Simulation summary

| Crystal | Symmetry | Theory | Calculated energy band gap [eV] |
|---|---|---|---|
| BaAl2ZrO6 | P4/mmm | PBE0@PBE | 4.29 |